Simulation summary

- As2Se3(010) covered by FeNi(101): r2SCAN+rVV10 (remark: this method failed a lab check: work of separation) work of interfacial separation 1.68 J m-2